Simulation summary

At the GGA-PBE level, the (100) face of NbMo2 (Fmmm, No. 69) (6.4 Å film) (remark: doubtful: the cells may differ in a second way, such as a distortion that only some of them made, so their differences needn't come from the stated change) shows a shortest distance between two atoms of 2.573 Å. According to GGA-PBE, α-Bi2Pd (C2/m, No. 12) has a shortest distance between two atoms of 2.885 Å. At the GGA-PBEsol level, ordered AlP0.75As0.25 (Cm, No. 8) shows a shortest distance between two atoms of 2.360 Å. At the GGA-PBE level, ordered Hf0.5Zr0.5O2 (P21/c, No. 14) shows a shortest distance between two atoms of 2.091 Å.